Calculated properties

In3As2Sb in P-3m1, -2.4% uniaxial strain along [0001]
functional: r2SCAN
calculated band gap: 0.00 eV

ordered Zr$_{0.2}$Ti$_{0.8}$Se$_2$ in P$\bar{3}$m1, #164
functional: r²SCAN+rVV10
cell parameter a: 3.595 Å
c: 30.44 Å
density: 5.225 g/cm³
mean nearest-neighbor separation: 2.581 Å

MgHg5Se6 in R3
functional: r2SCAN
density: 7.138 g/cm³
mean nearest-neighbor separation: 2.638 Å
cell parameter a: 7.526 Å
c: 21.36 Å
mean distance d$_{avg}$ of the 4 nearest atoms from the Hg site: 2.680 Å

ordered Ta$_{0.5}$Nb$_{0.5}$Mo in Pmmm, #47, -3% biaxial strain in the (010) plane, other dimensions held
functional: r2SCAN
D(E) averaged from about 0.2 eV below to about 0.2 eV above E$_F$: 0.592 states/eV per atom
average Fermi velocity: 7.579 10⁵ m/s
strain energy: 48.92 meV per atom
average in-plane normal stress (+ tensile, − compressive): -17.02 GPa